Computed values

iridium in place of an titanium atom in amorphous Ti42C17N41, mean over sites
functional: RPBE on r²SCAN geometries
remark: not checked against measurements; a learned potential made the glass
substitution energy with bulk Ir and bulk Ti as reference states: 3.82 eV

the reaction RuO4(g) + 8 HCOOH(g) → Ru(s) + 8 CO2(g) + 4 H2(g) + 4 H2O(g)
functional: RPBE//rev-vdW-DF2
remark: this method missed its lab check, putting depositions too far uphill
electronic energy change of the reaction, ΔE: -6.92 eV
Gibbs reaction energy at 200 °C, all gases at 1 bar each: -11.66 eV
Gibbs reaction energy at 300 °C, all gases at 1 bar each: -12.49 eV
Gibbs reaction energy at 400 °C, all gases at 1 bar each: -13.32 eV

amorphous phase of HfSiO4, reaction Hf-O + HCl → Hf-Cl + H-O of one molecule with one Hf-O bond, at one 2.24 Å bond picked as typical, with the attacked Hf bonded to 6 O, and the leaving O to 1 Si and 2 Hf at angles of 104° and 127° to the bond, in the product
functional: r²SCAN+rVV10
remark: a learned potential made the glass; other bonds change too; the molecule splits at another bond first; the attacked bond doesn't fully break
distance between the attacked Hf and the leaving O: 2.73 Å
r(Hf_attacked–Cl_molecule): 2.55 Å
distance between the attacking molecule's chlorine and the transferring hydrogen: 3.33 Å
d(O_leaving–H_transferred): 0.98 Å

amorphous InGaZnO4 (cooled at 3 K/ps), O atom (of a hydroxyl; neighbours Zn at 1.95 Å (which has 4 O), In at 2.17 Å (4 O); H at 0.984 Å; 0.98 Å from the defect) at interstitial H (charge -1; as a hydroxyl; nearest metals Ga at 2.5 Å, Zn at 2.5 Å, In at 2.6 Å, In at 2.6 Å and Zn at 3.3 Å)
functional: HSE06 on r²SCAN geometries
remark: such values missed their lab check; a learned potential made the glass; it may ionize in a larger cell; metals trap two of the electrons, and in HSE06 such forms are almost never as stable as charge +1
¹⁷O NMR quadrupolar coupling parameter C_Q: -4.51 MHz
quadrupolar asymmetry: 0.76

a-In–Ga–Zn–O with cation ratio In:Ga:Zn = 10:1:1, O atom (bonded to 3 In and 1 Zn; 3.34 Å from the defect) at an O vacancy (charge 0; the missing O was bonded to 4 In; nearest metals In at 1.9 Å, In at 2.1 Å, In at 2.3 Å, In at 2.3 Å and In at 3.4 Å)
functional: r2SCAN
remark: not checked against measurements; a learned potential made the glass; with the core hole its sign may differ
initial-state O 1s core-level binding energy shift relative to the O average in the defect-free film: 0.08 eV
ΔE_B(O 1s, initial state) with respect to the same site in the defect-free cell: -0.03 eV

Ni substituting for Al at the coincidence interface of NiAl(110) with two sheets of graphene, one antisite atom per 1.04 nm², matched at 9:20 surface cells, rotated by 30°, graphene strained by 0.8% and -1.2%
functional: r²SCAN+rVV10
remark: not checked against measurements; an idealized interface, with no sites tried inside the graphene
antisite segregation energy to the free NiAl fracture surface relative to a substitutional site in bulk NiAl (negative if bound): 0.05 eV

gas-phase electron-impact dissociative ionization Y(SiH3)3 + e⁻ → SiH3⁺ + Y(SiH3)2 + 2e⁻
functional: B2GP-PLYP-D3(BJ)//ωB97X-D3(BJ)
remark: not checked against measurements
0 K thermochemical limit for the reaction: 10.36 eV

amorphous SiO2 film surface with an areal OH density of 4.1/nm², (2,4-dimethylpentadienyl)(ethylcyclopentadienyl)ruthenium adsorbed on a full inhibitor layer of acetic acid (bound by AcOH + OH* → C2H3O2* + H2O; 3.4 per nm²), less one molecule per cell,, 1.45 nm² cell
functional: transition-state theory on r²SCAN+rVV10
remark: not checked against measurements; one patch of a glass that a learned potential made; the slab has a lower form; with estimated vibrations
Arrhenius parameter E_a of molecular desorption at 250 °C: 0.66 eV
log10 of the attempt frequency for molecular desorption in s⁻¹ at 250 °C: 18.9
log10 of the rate coefficient for molecular desorption in s⁻¹ at 150 °C: 11.1
log10 of the rate coefficient for molecular desorption in s⁻¹ at 250 °C: 12.6

Si(111)-H surface with 5.2 nm⁻² of additional adsorbed H on top of one H per top Si atom, 1.15 nm² cell
functional: r²SCAN+rVV10
remark: a rebuilt layer, which a real surface needn't reach; this method missed its lab check on level shifts
surface-modification-induced change in vacuum level relative to the electrostatic potential at the slab center: 0.08 eV

Si(001)-(2×1) with all other surface sites capped by H, reaction SiHCl3(g) → SiHCl2* + Cl* (dissociative adsorption; SiHCl2 goes to the As atom and Cl to the Si atom) at the two atoms of one dimer (bare Si and bare As), 2.36 nm² cell
functional: rev-vdW-DF2//r²SCAN+rVV10
remark: not checked against measurements
precursor-state adsorption energy before reaction (negative = bound): -0.33 eV
energy of the product relative to the separated reactants: -0.39 eV

aqueous cleavage of the Si-Si bond of SiH(OH)-SiH2 in the ring SiH(OH)(SiH2)3 (a cluster model of amorphous silicon) by OH⁻, 3 further explicit waters, etchant at 1 mol/L, an alternative to the lowest path found, direct path with no adduct
functional: PBE0-D3(BJ)/SMD//B3LYP-D4
remark: this method missed its lab check
ΔG‡(25 °C, largest rise from reactants or any earlier minimum): 61.7 kJ/mol

wurtzite gallium(III) nitride [P63mc], rhenium dopant on a gallium site, net spin 1 μB at charge +1 and 0 μB at charge 0
functional: r2SCAN
remark: one charge would lose its carrier to a band
configuration coordinate displacement ΔQ for the +1/0 transition: 1.61 amu^½ Å
largest shift in atomic position between the relaxed +1 and 0 charge states: 0.09 Å

c-indium sesquioxide, nickel dopant on an indium site, charge -1, spin 1, on the In site with 6 O at a mean 2.18 Å, about S6 symmetry, nucleus: In with 6 O at 2.11 to 2.25 Å, 3.81 Å from the atom with the most spin, mean of 6 alike
functional: HSE06
remark: the isotropic part lacks core polarization
¹¹⁵In hyperfine A-tensor eigenvalue with the smallest absolute value: 4.76 MHz
principal ¹¹⁵In hyperfine coupling constant of intermediate magnitude: 5.23 MHz
¹¹⁵In HFC tensor principal value of greatest magnitude: 6.78 MHz

one Ne atom on free-standing graphene with a divacancy whose 4 rim atoms are replaced by O, at the transition state for passing through
functional: r²SCAN+rVV10
distance d from the membrane midplane: 0.00 Å
off-center distance from the middle of the defect, parallel to the surface: 0.00 Å
atoms-in-molecules (Bader) charge of the neon atom: -0.03 e
nearest-neighbor distance from guest Ne to sheet O: 2.11 Å
nearest-neighbor distance from guest Ne to sheet C: 2.60 Å
pore expansion (mean in-plane displacement of the nearest atoms away from the guest): 0.07 Å

cyclo[C(CHCH3)CHCHCHCH](ads) on Ni(111)
functional: rev-vdW-DF2
ΔZPE of adsorption: -0.02 eV
Bader net charge Q_ads: -0.34 e
adsorption-induced work function change at a coverage of one adsorbate per 0.85 nm²: -1.24 eV
largest harmonic frequency of the adsorbed species: 3090 cm^-1

H/diamond(100), coverage 23.7 H nm⁻², adsorbed on the clean 2×1 reconstruction with symmetric dimers, reaction H(g) → H(surface), 1.01 nm² cell
functional: rev-vdW-DF2//r²SCAN+rVV10
remark: r2SCAN+rVV10 missed its lab check on metals; a rebuilt layer, which a real surface needn't reach; r2SCAN+rVV10's magnetism here may be an artefact
mean ΔE_rxn from zero up to this coverage: -3.67 eV

gallium-doped silicon (Fd-3m) with a substitutional dopant concentration of 2.3×10²⁰ cm⁻³ (0.463 at.%), periodic array of neutral dopants, at the undoped r2SCAN lattice, no spin-orbit coupling
functional: LAK on r²SCAN geometries
remark: the same calculation in HSE06 missed its lab check
calculated dopant-induced band-gap change ΔE_g between host-derived band edges: -0.042 eV

isolated system of one neutral silicon atom and one neutral krypton atom, lowest electronic state found
functional: scalar-relativistic r²SCAN
highest occupied orbital eigenvalue ε_H at 0.5 Å: -2.97 eV
highest occupied orbital eigenvalue ε_H at 0.6 Å: -2.88 eV
highest occupied orbital eigenvalue ε_H at 0.7 Å: -2.92 eV
highest occupied orbital eigenvalue ε_H at 0.8 Å: -3.07 eV
highest occupied orbital eigenvalue ε_H at 0.9 Å: -3.26 eV
highest occupied orbital eigenvalue ε_H at 1 Å: -3.18 eV

LaNiGa [P21/c], r2SCAN structure, axes a < b < c
functional: PBEsol + Boltzmann transport with a constant mean free path
remark: the same calculation in r2SCAN missed its lab check
ordinary ⟨R_H⟩ (295 K, B → 0, orientation average): 0.021 ×10⁻¹⁰ m³/C

zinc-blende boron nitride, arsenic dopant on a nitrogen site, neutral, 1e20 defects/cm³
functional: HSE06 (partly with r²SCAN force constants) + T-matrix and Boltzmann transport
remark: the same calculation in r2SCAN missed its lab check
avg. phonon-defect relaxation rate 1/τ_def (f = 3 THz): 0.65 ns⁻¹
avg. phonon-defect relaxation rate 1/τ_def (f = 4 THz): 2.5 ns⁻¹
avg. phonon-defect relaxation rate 1/τ_def (f = 6 THz): 29 ns⁻¹
avg. phonon-defect relaxation rate 1/τ_def (f = 8 THz): 390 ns⁻¹
avg. phonon-defect relaxation rate 1/τ_def (f = 12 THz): 110 ns⁻¹
avg. phonon-defect relaxation rate 1/τ_def (f = 16 THz): 110 ns⁻¹

the gas-phase dissociative electron attachment e⁻ + TeO2F2 → TeO2F⁻ + F
functional: ωB97M-V//ωB97X-D3(BJ)
remark: not checked against measurements
0 K thermochemical limit for the reaction: -0.99 eV

gas-phase reaction Mo(CO)5(PF3) → Mo(CO)5 + PF3
functional: a collision-limit estimate on ωB97M(2)//PBE0-D3(BJ)
remark: not checked against measurements
upper bound on log10(k∞/s⁻¹) at 200 °C: -0.6
upper bound on log10(k∞/s⁻¹) at 300 °C: 2.7
upper bound on log10(k∞/s⁻¹) at 400 °C: 4.9

OH adsorbed on Co/Si-terminated CoSi2(110), 1.21 nm² cell
functional: optB88-vdW//rev-vdW-DF2
remark: not checked against measurements; the surface itself rearranges
mean energy of formation per adsorbate from H2O(g) and H2(g) at 9.9 per nm²: -0.98 eV
mean energy of formation per adsorbate from H2O(g) and H2(g) at 11.5 per nm²: -0.97 eV

amorphous Ta2O5 with 4.7 OH per nm², carrying the product of O-H* + MoO2Cl2 → O-MoO2Cl* + HCl, reaction MoO2Cl* + H2 → MoHO2* + HCl, 1.27 nm² cell, gas at 10 Pa
functional: transition-state theory on r²SCAN+rVV10
remark: not checked against measurements; one patch of a glass that a learned potential made; the precursor's own reaction is doubtful; the reference surface relaxed to a lower form; the slab has a lower form
base-10 logarithm of the product desorption rate constant in s⁻¹ at 250 °C: 11.7
base-10 logarithm of the reactive sticking coefficient, 250 °C: -15.6

hydrogen interstitial defect in a-In-Zn-O, In/Zn = 1/1, charge -1, as a hydroxyl whose O is bonded to In at 2.15 Å, In at 2.23 Å, In at 2.43 Å, with the next O 2.04 Å from H
functional: r2SCAN
remark: a learned potential made the glass; this method's wavenumbers just missed their lab check
O-H stretching mode frequency (harmonic): 3552 cm^-1
O-H bond length: 0.976 Å
net charge on H by Bader partitioning: 0.59 e

wurtzite-structure ZnO with 8.33% of its cation sites occupied by Ca, (0001) film at +2% biaxial strain, one quasi-random Zn44Ca4O48 cell, single domain
functional: r2SCAN
remark: not checked against measurements
e33: 1.77 C/m²
e31: -0.47 C/m²
e15: -0.38 C/m²
e31,f: -1.65 C/m²

BaMg2Si2 [I4/mmm], r2SCAN structure
functional: HSE06
average Fermi velocity: 5.46 ×10⁵ m/s

amorphous Al2O3 film surface with an areal OH density of 7.2/nm², H2 adsorbed on a full inhibitor layer of bis(dimethylamino)dimethylsilane (bound by SiMe2(NMe2)2 + H* → SiC4H12N* + C2H7N; 1.8 per nm²), 1.11 nm² cell
functional: r²SCAN+rVV10
remark: one patch of a glass that a learned potential made; the slab has a lower form
nearest-neighbour distance from the molecule's H to surface Al: 2.83 Å
Bader net charge of the adsorbate: -0.01 e

zinc-blende InSb [F-43m], interstitial Al
functional: r²SCAN+rVV10 with HSE06 band edges + a hydrogenic model with r²SCAN's band mass
remark: an unsure finite-size correction; a lower state may be missing; spin-orbit coupling matters here, and is left out; this method missed its lab check
(1+/0) charge transition level above the VBM: 0.36 eV
donor ionization energy (1+/0): 0.00 eV

Al-substituted m-phase ZrO2 (P21/c) with an Al cation fraction of 6.25% and a compensating O-vacancy fraction of 1.56%, clamped to the polar phase's (111) plane at +2% biaxial strain, in its own lowest orientation, one quasi-random Zr30Al2O63 cell
functional: r²SCAN+rVV10
mean Z* of Al: 3.41 e
mean Z* of Zr: 5.27 e
mean Z* of O: -2.62 e

gas-phase dissociation GeMeI3 → GeI3 + CH3
functional: ωB97M-V//ωB97X-D3(BJ)
remark: not checked against measurements
BDE at 0 K: 2.98 eV

fluorinated (-111) surface of monoclinic HfO2 with 18.3 fluorine atoms per square nanometer, one impact of a neutral 25 eV H atom, incident along the normal, aimed at a point 0.1 Å from the highest Hf atom, on a line that passes 0.54 Å from F 1.8 Å above the top and 0.10 Å from Hf at the top, slab at 0 K, at the moment of the greatest force on the projectile
functional: PBEsol on r²SCAN geometries
remark: not checked against measurements; one trajectory, not a mean
relative potential energy (reference: substrate at rest, projectile far from the surface): 11.54 eV